We ran DFT (LDA) on Hf2Te3SCl4 in Cm and found that its directionally averaged hole effective mass (harmonic mean) is 0.789 mₑ.
When Pb2CdSSe2 in Imm2 is calculated with DFT (r2SCAN) (remark: doubtful), the directionally averaged hole effective mass (harmonic mean) is 0.306 mₑ.
When ZnIn2Se4 in P3m1 is calculated with r2SCAN+D3(BJ), the directionally averaged hole effective mass (harmonic mean) is 0.225 mₑ.
When CsCuBr3 in I4/mmm is calculated with TM (remark: doubtful: the gap is so narrow that the bands may be inverted), the directionally averaged hole effective mass (harmonic mean) is 0.289 mₑ.